| Formula | Space group | System | Theory | Remark | Result |
|---|---|---|---|---|---|
| zircon-type HfSiO4 | - | tin dopant on a hafnium site, charge -2, atom: Sn with 8 O at 2.31 to 2.51 Å, part of the defect | PBEsol ΔSCF on r2SCAN geometries | such values missed their lab check, which had only other elements | Sn 3d XPS chemical shift vs. Sn on the Hf site (q = 0) -3.14 eV |
| amorphous InGaZnO4 of low density (5.24 g/cm³) | - | O atom (bonded to 1 Ga and 3 Zn; 3.20 Å from the defect) at an O vacancy holding one H (charge -1; as H on metal; the missing O was bonded to 1 In and 2 Zn; nearest metals In at 1.7 Å, Zn at 1.8 Å, Zn at 1.9 Å, Zn at 2.5 Å and Zn at 3.2 Å) | HSE06 on r2SCAN geometries | such values missed their lab check; a learned potential made the glass; metals trap two of the electrons, and in HSE06 such forms are almost never as stable as charge +1 | ¹⁷O quadrupole coupling constant (C_Q) -2.71 MHz |
| amorphous InGaZnO_x (In/Ga/Zn molar ratio 2/3/1) | - | In atom (bonded to 5 O at 2.04 to 2.30 Å), defect-free, quenched sample 2 | HSE06 on r2SCAN geometries | such values missed their lab check, which had only other elements; a learned potential made the glass | C_Q(¹¹⁵In) -263 MHz |
| HfZrO4 | Pc | vacancy of O next to a vacancy of Zr, polar orthorhombic phase, Hf and Zr in alternate (001) planes, charge -3, spin 1/2, on the O site with 1 Hf and 2 Zr at a mean 2.11 Å, about C1 symmetry, nucleus: O with 2 Hf at 2.13 to 2.22 Å and 2 Zr at 2.13 to 2.33 Å, 2.13 Å from the atom with the most spin | HSE06 | - | atomic p spin population ρp (PAW sphere) 0.019 electrons |
| dissociative electron capture by Co(OH) to form Co + OH⁻ in the gas phase | - | - | B2GP-PLYP-D3(BJ)//ωB97X-D3(BJ) | not checked against measurements | 0 K thermochemical limit for the reaction 1.41 eV |
| amorphous Ga-Zn oxide (Ga:Zn = 5:1) | - | O atom (neighbours Ga at 1.84 Å (which has 4 O), Ga at 1.87 Å (5 O), Ga at 1.96 Å (3 O); 2.93 Å from the defect) at an O vacancy holding one H (charge 0; as H on metal; the missing O was bonded to 3 Ga; nearest metals Ga at 1.8 Å, Ga at 2.0 Å, Ga at 2.1 Å, Ga at 3.2 Å and Ga at 3.4 Å) | HSE06 on r2SCAN geometries | a learned potential made the glass; it may ionize in a larger cell; this form is never the stable one in HSE06 | integrated s spin density within the atom's PAW sphere 0.015 electrons; p-electron spin moment of the atom within its PAW sphere 0.034 electrons |
| bare Si(001)-2×1 | - | band of the bend of GeH bonded to three Si (2 modes per cell) at the reacting site after the step AsH3(g) → AsH2* + H* (at neighbouring atoms of two dimers in one row (bare Si and bare Ge)), 2.4 nm² cell | rev-vdW-DF2 | the product may have lower forms | mean harmonic wavenumber weighted by IR intensity 526 cm-1 |
| aqueous [Mn(C3H4N2)(OH)(H2O)4]⁺ | - | distorted octahedral, sextet, ligand bound by 1 ring N, protonated at ring N; ligand, in any protonation state: imidazole | ωB97M-V/SMD//B3LYP-D4 with no outer waters | - | Wiberg bond order between manganese and the coordinated ring nitrogen 0.21; WBI(Mn–OH) 0.29; smallest Wiberg bond order among the Mn–OH2 bonds 0.07; greatest Mn–Ow Wiberg index among the water ligands 0.14 |